DFT results

Hf3Se5S, sheet by HSE06 => electron affinity (EA) 4.8 eV